Cd30SnSe16S16 (space group Cm) by r2SCAN+rVV10 => mass density 5.21 g/cm³, energy above the lowest-energy combination of other phases 23 meV per atom, cohesive energy 2.88 eV per atom
Au2Ni9O13 (space group Cm, No. 8) by r2SCAN => mass density 7.44 g/cm³, energy above the lowest-energy combination of other phases 70 meV per atom, cohesive energy 4.52 eV per atom, DOS(E_F) 0.26 per eV per atom
TaTeS (space group P-3m1, No. 164) by optB86b-vdW => mass density 8.10 g/cm³, energy above the lowest-energy combination of other phases 91 meV per atom, DOS(E_F) 1.17 per eV per atom
BiPdSb (space group P213, No. 198) by r2SCAN => mass density 9.86 g/cm³, cohesive energy 3.22 eV per atom, DOS(E_F) 0.34 per eV per atom